We ran DFT (PBE) on the (100) surface of BaNiS2 (P4/nmm) (4.3 Å film) and found that its work function is 3.9 eV.

We ran revPBE on the (010) surface of PtPdGeSi (Pmc21) (18.3 Å film) and found that its work function is 4.0 eV.

We ran RPBE on the (100) ordered Ta<sub>0.5</sub>Nb<sub>0.5</sub>Te<sub>4</sub> surface (P422) (6.6 Å thin film) and found that its work function is 4.5 eV.

We ran DFT (PBE) on the (110) Cu<sub>2</sub>HfSc surface (P4/mmm) (6.8 Å thin film) and found that its work function is 3.7 eV.

When the (100) FeB-type hafnium monosilicide surface (10.2 Å thin film) is calculated with DFT (PBEsol), the work function is 2.8 eV.

We ran DFT (PBEsol) on the (100) Cu2Sb-type manganese aluminum germanide surface (P4/nmm) (9.6 Å thin film) and found that its work function is 4.6 eV.

When the (110) surface of D03 Fe3Ga (Fm-3m) (4.0 Å film) is calculated with DFT-LDA, the work function is 4.7 eV.

When the (110) surface of WMoSi4 (Imma) (5.9 Å film) is calculated with r²SCAN+SOC, the work function is 4.9 eV.

We ran DFT-LDA on the (001) rock-salt scandium monosulfide surface (12.9 Å thin film) and found that its work function is 3.1 eV.

When a (001) thin film of Cu<sub>2</sub>Co (thickness of about 11 Å, with substitution of the outermost Cu by Ru) is calculated with BLYP, the work function is 4.9 eV.

We ran DFT (PBE) on the (110) GaTa<sub>2</sub>Sc<sub>2</sub>As surface (F222) (9.1 Å thin film) and found that its work function is 3.7 eV.

We ran DFT (r2SCAN) on the (110) Rh<sub>2</sub>LiAs surface (Fm-3m) (8.3 Å thin film) and found that its work function is 4.0 eV.

When the (100) PdPtTi<sub>2</sub>Si<sub>2</sub> surface (Pmn2<sub>1</sub>) (5.7 Å thin film) is calculated with DFT (PBE), the work function is 4.5 eV.

When a (10-10) thin film of molybdenum monocarbide (approximately 8 Å thick) is calculated with RPBE, the work function is 4.4 eV.

Experiment gives NiSi (Pnma) a work function of 4.84 eV (approximate value). We ran DFT (PBE) on the (100) MnP-type nickel monosilicide surface (Pnma) (5.2 Å thin film) and found that its work function is 4.9 eV.

When the (001) surface of CdO (Fm-3m) (7.0 Å film) is calculated with DFT (PBEsol), the work function is 5.0 eV.